1. Nb5Co (Cmmm): MGGAC calculated band gap 0.00 eV
2. BaBi3 (Pm-3m), (111) surface, 8.8 Å film: DFT (r2SCAN) work function 3.39 eV
3. YScAgCu (F-43m): DFT (PBEsol) density of states within about 0.2 eV of the Fermi level 0.692 states/eV per atom, shear modulus (Hill average) 30.51 GPa, Young's modulus (Hill average) 81.75 GPa, elastic constant C11 125.8 GPa, elastic constant C12 64.57 GPa, elastic constant C44 30.43 GPa
4. ZnGa2S4 (P-42m), Au on the Zn site, 1 in 4: DFT (PBEsol) (remark: doubtful: the moment doesn't fit the electron count, so bands are partly filled on this k-mesh) net spin moment of the cell 0.555 μB, largest spin moment on one atom 0.109 μB
5. Ti3Ir2In3 (P-62m), (10-10) surface, 19.0 Å film: r2SCAN+SOC density of states within about 0.2 eV of the Fermi level 0.490 states/eV per atom
6. Ga2Al2SbP3 (Pm): DFT-LDA mean electron mass 0.15 electron masses
7. RhInBi (F-43m), (110) surface, 11.4 Å film: DFT-LDA (remark: doubtful: it includes the strain energy of another functional's geometry) surface energy 0.98 J/m²
8. Co4Ni3(100) (Immm), 3.6 Å film: DFT (r2SCAN) density of states within about 0.2 eV of the Fermi level 0.794 states/eV per atom, spin polarisation near the Fermi level -66.99 %, largest spin moment on one atom 2.139 μB
9. Mg6MnFeO8 (P4/mmm), N substituting for O (next to 6 Mg), 1 in 16: DFT (r2SCAN) lattice constant a 4.258 Å, lattice constant c 8.499 Å, mean distance from the doped site to its 6 nearest neighbours 2.079 Å, change in volume per atom 0.115 %
10. GaAl7Sb7As (Pmm2): DFT (PBEsol) hole mass (harmonic mean over directions) 0.141 m_e, energy of mixing from GaAl7As8 and GaAl7Sb8 in the Pmm2 structure 19.36 meV/atom
11. scheelite-type PbMoO4: hybrid DFT (HSE06) calculated band gap 3.96 eV
12. Cu3Au-type MnPt3, Sb on the Pt site, 1 in 24: HSE12 density of states within about 0.4 eV of the Fermi level 0.359 states/eV per atom, spin polarisation near the Fermi level 3.83 %, largest spin moment on one atom 4.415 μB
13. Mo3Al8 (C2/m): DFT (r2SCAN) (remark: doubtful: the average over energy may be far from the value at the Fermi level itself, and can even change the other way) density of states within about 0.4 eV of the Fermi level 0.164 states/eV per atom
14. RhPd3 (I4/mmm): DFT-LDA calculated band gap 0.00 eV
15. Mg3Y2Sc (P4/mmm): DFT (PBEsol) (remark: without LO-TO splitting) top optical phonon 245 cm⁻¹
16. NbAlF5 (C2/m): BLYP volume 13.9 Å³ per atom
17. Pb4SnSe4Te (Cm): PET-OMat-S (machine-learned potential) bulk modulus 39 GPa
18. Ta2S3(110) (P2_1/m), 8.6 Å film: DFT (PBEsol) electron affinity 3.33 eV
19. ordered GaP0.125As0.875 (I-42m), Be on the Ga site (next to 3 As and 1 P), 1 in 16: DFT (PBEsol) substitution energy 0.65 eV
20. Nb2Si(101) (I4/mcm), 9.8 Å film: HSE12s work function 3.83 eV
21. GaAlAs2 (Imm2), (100) surface, 5.6 Å film: DFT (PBEsol) work function 4.99 eV
22. La2NiN2 (I4/mmm), neutral N vacancy, 25-atom cell: DFT (PBEsol) density of states within about 0.4 eV of the Fermi level 0.417 states/eV per atom
23. antifluorite Li6CoO4, Mn on the Li site (site 2 of 2), 8.33% Mn: HISS calculated widest gap near the Fermi level 2.022 eV, calculated gap between filled and empty levels 2.022 eV, net spin moment of the cell 10 μB, largest spin moment on one atom 4.053 μB
24. Ti3Nb2Al2 (R-3m): r2SCAN+rVV10 density of states within about 0.2 eV of the Fermi level 1.109 states/eV per atom
25. Zr2TiPt9 (P-3m1): DFT (PBEsol) volume 15.6 Å³ per atom
26. YCo2Ga2(100) (P4/nmm), 4.0 Å film: DFT (PBEsol) work function 3.63 eV
27. ordered InP0.875Sb0.125 (R3m), neutral interstitial Cu, 48-atom cell, from the pure elements: DFT (r2SCAN) (remark: doubtful) defect formation energy 1.71 eV
28. CsKCl2F2 (I4mm), Rb on the Cs site, 1 in 5: hybrid DFT (HSE06) lattice constant a 4.025 Å, lattice constant c 19.49 Å, mean distance from the doped site to its 5 nearest neighbours 2.806 Å, change in volume per atom -1.894 %
29. UWC2(001) (Pnma), 5.5 Å film: LDA+SOC density of states within about 0.2 eV of the Fermi level 1.520 states/eV per atom
30. RbTlI2 (R-3m), (10-10) surface, 4.3 Å film: hybrid DFT (HSE06) calculated band gap 2.62 eV
31. Rh2ZnGe(110) (Fm-3m), 8.4 Å film: hybrid DFT (HSE06) (remark: doubtful: it includes the strain energy of another functional's geometry) surface energy 1.32 J/m²
32. WMo3S2Se6 (Pm), neutral Se-on-S antisite (next to 2 Mo and 1 W), 24-atom cell, from the pure elements: rVV10 defect formation energy 0.58 eV